Computed values

## Mg2V3O8 (space group #186)
a test of r²SCAN+U's magnetic order (no splitting calculated) results
remark: not an altermagnet, but too close in energy to one to be ranked
mean altermagnetic splitting in HSE06: 0.000 eV